When BiY₃O₄Se₂ in Amm2 is calculated with revTPSS (remark: doubtful: it includes the strain energy of another functional's geometry), the formation energy referenced to the I4/mmm phases of Bi₂O₂Se and Y₂O₂Se is 6.518 meV per atom.